First-principles data

non-crystalline Ga-Zn oxide of metal composition Ga:Zn = 1:1, O atom (of those within 4 Å) whose 1s level changes most at an O vacancy (charge +2) | r2SCAN with a full core hole (remark: such values missed their lab check; a learned potential made the glass; most sites include a lasting rearrangement of the glass) | site-to-site variation (1σ) in the O K-edge XAS centroid energy across 36 sites: 0.17 eV | centroid of the O K-edge X-ray absorption spectrum from 528 to 548 eV, broadened by 1 eV, aligned to the experimental peak of ZnO and averaged over the 12 O sites coordinated by 2 Ga and 1 Zn: 538.69 eV | centroid of the O K-edge X-ray absorption spectrum from 528 to 548 eV, broadened by 1 eV, aligned to the experimental peak of ZnO and averaged over the 3 O sites coordinated by 2 Ga and 2 Zn: 538.53 eV | mean O K-edge centroid energy for O bonded to 3 Ga (5 sites, 528–548 eV window, 1 eV broadening, calibrated against the experimental ZnO peak): 538.53 eV | centroid of the O K-edge X-ray absorption spectrum from 528 to 548 eV, broadened by 1 eV, aligned to the experimental peak of ZnO and averaged over the 5 O sites coordinated by 3 Ga and 1 Zn: 538.70 eV | centroid of the O K-edge X-ray absorption spectrum from 528 to 548 eV, broadened by 1 eV, aligned to the experimental peak of ZnO and averaged over the 7 O sites coordinated by 1 Ga and 2 Zn: 538.68 eV